Simulation summary

With HSE, we obtain for Tl₂YNpO₈ [Cmmm] a computed band gap of 2.11 eV.